Simulation summary

Q: What does r²SCAN give for an O atom (bonded to 1 In and 3 Zn; 2.84 Å from the defect) at an O vacancy (charge 0; the missing O was bonded to 1 In, 1 Ga and 1 Zn; nearest metals Zn at 2.2 Å, In at 2.2 Å, Ga at 2.6 Å, Zn at 3.2 Å and Zn at 3.3 Å) in low-density amorphous structure of InGaZnO4 at 5.53 grams per cubic centimetre (remark: not checked against measurements; a learned potential made the glass; it may ionize in a larger cell; with the core hole its sign may differ)?
A: The O 1s BE shift (initial state only) vs. mean O BE of the defect-free film is 0.11 eV and the change in the atom's initial-state O 1s binding energy on introducing the defect is 0.16 eV.